ScPSe₂S₂ in P1̄ / r2SCAN+rVV10 / mean Bader charge (Sc) 1.83 e / mean Bader charge (P) 0.98 e / mean Bader charge (Se) -0.53 e / mean Bader charge (S) -0.88 e
Ca2WO5 in P21/c / DFT (r2SCAN) / mean Bader charge (Ca) 1.61 e / mean Bader charge (W) 3.14 e / mean Bader charge (O) -1.27 e